We ran r2SCAN on Ac3 Cl3 O7 Si2 in P2_1 and found that its mean atomic volume is 17.5 Å3/atom.

We ran r2SCAN on Al1 Sn1 Zr6 in P4/mmm and found that its mean atomic volume is 21.6 Å3/atom.